{"compound": "IrAg₂Zn₅", "space_group": "C2/m, monoclinic", "system": "neutral Zn-on-Ir antisite (Zn_{Ir}), supercell size: 32 atoms", "method": "DFT (r2SCAN)", "mean radial shift ⟨Δr⟩ of the defect's first neighbours (negative if inward) [angstrom]": 0.027, "maximum host-atom displacement [angstrom]": 0.059}
{"compound": "Sc₆P₃As₂Sb", "space_group": "C2/m, monoclinic", "system": "neutral Sc vacancy defect (Vac_{Sc}) (next to 2 As, 3 P and 1 Sb), supercell size: 36 atoms", "method": "DFT (r2SCAN)", "mean radial shift ⟨Δr⟩ of the defect's first neighbours (negative if inward) [angstrom]": -0.019, "maximum host-atom displacement [angstrom]": 0.320}